First-principles data

CTa2 (P-3m1), Cr substitutional on Ta by RPBE on r2SCAN geometries -> magnetic moment of Cr 1.18 μB